Simulation summary

DFT-PBEsol run on wurtzite AlN with 16.7% Mg and 16.7% Ti on the cation sublattice, (0001) film, εxx = εyy = +2%, single SQS cell (Al32Mg8Ti8N48), single ferroelectric domain (remark: not checked against measurements) finished: elastic constant C11 = 289 GPa, elastic constant C12 = 121 GPa, elastic constant C13 = 118 GPa, elastic constant C33 = 168 GPa, elastic constant C44 = 104 GPa
HSE06-D3(BJ)//r2SCAN+rVV10 run on a-HfO2 with a surface OH coverage of 6.7 per nm², reaction O-H* + Hf(NMe2)4 → O-Hf(NMe2)3* + HNMe2 (Hf(NMe2)4 = tetrakis(dimethylamido)hafnium) at a full inhibitor layer of 1,2,4-triazole (bound by triazole + OH* → C2H2N3* + H2O; 4.2 per nm²), less one molecule per cell,, 1.19 nm² supercell (remark: not checked against measurements; one patch of a glass that a learned potential made; the top may be a constrained point on the way into the layer) finished: transition-state energy relative to the separated reactants = -0.69 eV, ΔE‡ shift of the TS level by the inhibitor (inhibited − uninhibited, best site on each) = 1.37 eV
transition-state theory on r2SCAN+rVV10 run on H-saturated Si(100)-2×1 (two H per dimer, one on each Si), reaction Si-H* + SiH4 → Si-SiH3* + H2 (ligand exchange on a hydrogen-ended surface), 1.18 nm² supercell (remark: not checked against measurements) finished: log10 of the barrier-crossing rate in s⁻¹ per vacant site from the gas phase at 100 °C and 1 Torr = -27.6, log10 of the barrier-crossing rate in s⁻¹ per vacant site from the gas phase at 200 °C and 1 Torr = -21.0, log10 of the barrier-crossing rate in s⁻¹ per vacant site from the gas phase at 300 °C and 1 Torr = -16.8, log10 of the barrier-crossing rate in s⁻¹ per vacant site from the gas phase at 400 °C and 1 Torr = -13.7, log10(kf/s⁻¹) at 100 °C starting from the adsorbed pre-reaction complex = -20.8, log10(kf/s⁻¹) at 200 °C starting from the adsorbed pre-reaction complex = -13.9
r2SCAN+rVV10 run on lone zinc atom on a free-standing one-layer GaS membrane with one missing S atom in the top face, relaxed adsorption configuration, approached from below (remark: this method missed its lab check) finished: height relative to the layer mid-plane (negative below) = -5.40 angstrom
transition-state theory on HSE06-D3(BJ)//r2SCAN+rVV10 run on a-SiO2 with a surface OH coverage of 4.1 per nm², reaction [C2H3O2]* + Hf(NO3)4 → NO3* + [C2H3O2]Hf(NO3)3 at a full inhibitor layer of acetic acid (bound by AcOH + OH* → C2H3O2* + H2O; 3.4 per nm²), less one molecule per cell,, supercell area 1.45 nm², p_gas = 10 Pa (remark: not checked against measurements; one patch of a glass that a learned potential made; the slab has a lower form; with estimated vibrations) finished: log10 of the surface reaction rate constant relative to the adsorbed state, k in s⁻¹, T = 250 °C = -8.7
DFT-PBEsol run on H interstitial at the coincidence-lattice interface between tetragonal MoSi2(110) and Si-terminated 3C-SiC(111), A = 0.71 nm² per solute, coincidence lattice of 4:9 surface meshes, azimuthal rotation 0.1°, SiC strained by -2% and -2.3% (remark: the same calculation in r2SCAN missed its lab check; an idealized interface, with no sites tried inside the SiC) finished: Rice-Wang embrittlement energy per solute atom, signed negative for embrittlers and positive for cohesion enhancers, solute ending up on the MoSi2 fracture surface = -0.15 eV
HSE06 on r2SCAN geometries run on amorphous In-Ga-Zn-O (In:Ga:Zn = 1:3:2), O atom (bonded to 1 In and 2 Ga; 2.55 Å from the defect) at an O vacancy holding one H (charge -1; as H on metal; the missing O was bonded to 1 In, 1 Ga and 1 Zn; nearest metals Zn at 1.5 Å, Ga at 1.6 Å, In at 2.4 Å, Ga at 3.1 Å and Zn at 3.3 Å) (remark: such values missed their lab check; a learned potential made the glass; the structure isn't a minimum in HSE06; metals trap two of the electrons, and in HSE06 such forms are almost never as stable as charge +1) finished: C_Q (e²qQ/h) of ¹⁷O = 5.57 MHz
harmonic transition-state theory on rev-vdW-DF2 run on surface reaction SiI3OC(CH3)(CHC(CH3)(O))(ads) → SiI2OC(CH3)(CHC(CH3)(O))(ads) + I(ads) on IrSi(011) with Si termination (b < a < c setting) (remark: this method missed its lab check on barriers; a lower, chelated state may have been missed; the barrier may be too low, as DFT didn't follow the whole path) finished: log10 of the rate constant of the forward reaction in s⁻¹ at 200 °C = 9.5, log10 of the rate constant of the forward reaction in s⁻¹ at 300 °C = 10.2, log10 of the rate constant of the forward reaction in s⁻¹ at 400 °C = 10.6
non-spin-polarized r2SCAN+rVV10//rev-vdW-DF2 in VASP run on surface reaction CH3OH(ads) + F(ads) → CH3O(ads) + HF(ads) on Mo(110) (remark: the same calculation in rev-vdW-DF2 missed its lab check; these minima needn't be the lowest) finished: Ea (forward, from the last local minimum before the TS) = 0.632 eV, reverse barrier height measured from the first local minimum past the saddle point = 0.298 eV
vdW-DF2 run on Cl2/TiN(100) adsorption system with a bare substrate, coverage 0.86 per nm², reacted: split into 2 × Cl (on Ti), 1 Cl-Cl bond opened (remark: the same calculation in r2SCAN+rVV10 missed its lab check) finished: E_ads for reactive adsorption from the gas phase (negative if exothermic) = -5.22 eV
harmonic transition-state theory on rev-vdW-DF2 run on the reaction WCl5* + Zn* → WCl4* + ZnCl* on W(110) (remark: this method missed its lab check on barriers; only an estimate, as no saddle converged) finished: lg(kf/s⁻¹) at 200 °C, site-normalised, unit coverages = 11.9, lg(kf/s⁻¹) at 300 °C, site-normalised, unit coverages = 12.0, lg(kf/s⁻¹) at 400 °C, site-normalised, unit coverages = 12.0, log10 of the reverse rate constant in s⁻¹ at 300 °C, per site at unit coverages = 8.7
r2SCAN-D4//ωB97X-D3(BJ) run on gas-phase dissociation AlMe2(vinyl) → AlMe(vinyl) + CH3 (remark: not checked against measurements) finished: D_0 = 3.28 eV
r2SCAN on r2SCAN+rVV10 geometries run on m-Hf0.5Zr0.5O2 (001) slab in vacuum (P21/c, 2 cation layers), ordering: alternating Hf/Zr planes, in-plane lattice: relaxed, areas: as cut, adsorbates: none (remark: not checked against measurements; the film left that phase as it relaxed, and what it became depends on the search) finished: surface excess energy per unit area relative to the parent crystal, averaged over both sides = 0.852 J/m², energy difference E − Em (m: bulk monoclinic P21/c phase) = 708.0 meV per cation, absolute vacuum-level difference between the two surfaces = 0.00 eV
r2SCAN with a full core hole run on amorphous In-Ga-Zn oxide (In:Ga:Zn = 2:1:2), O atom (neighbours Ga at 1.80 Å (which has 4 O), In at 2.11 Å (5 O), In at 2.17 Å (5 O); 1.6 Å from the defect) at an O vacancy (charge +2; the missing O was bonded to 2 In, 1 Ga and 1 Zn; nearest metals Zn at 2.0 Å, Ga at 2.4 Å, In at 2.4 Å, In at 2.4 Å and Zn at 3.2 Å), 1 eV broadening, energy scale calibrated to ZnO's measured peak (remark: such values missed their lab check; a learned potential made the glass; includes a lasting rearrangement of the glass) finished: oxygen K-edge photoabsorption onset (defined by σ reaching 0.25 Mb) = 531.98 eV, center of mass of the O K-edge XAS spectrum between 528 and 548 eV = 538.78 eV, O K-edge XANES peak energy (peak 1 of 4) = 533.6 eV, O K-edge absorption peak energy (2nd of 4 peaks) = 535.9 eV, O K-edge XANES peak position (peak 3 of 4) = 540.9 eV, X-ray absorption peak energy Ep (O K edge, 4th of 4 peaks) = 546.1 eV
PW6B95-D3(BJ)//ωB97X-D3(BJ) run on silyl-transfer reaction CuCl + Si2H6 → Cu(SiH3) + SiH3Cl in the gas phase (remark: not checked against measurements) finished: ΔH_rxn at 298 K = -29.5 kJ mol⁻¹
PBE0-D3(BJ)//ωB97X-D3(BJ) run on the gas-phase dissociative ionization e⁻ + TiCl4(NH3) → TiCl3(NH3)⁺ + Cl + 2 e⁻ (remark: not checked against measurements) finished: thermodynamic threshold (T = 0 K) = 10.57 eV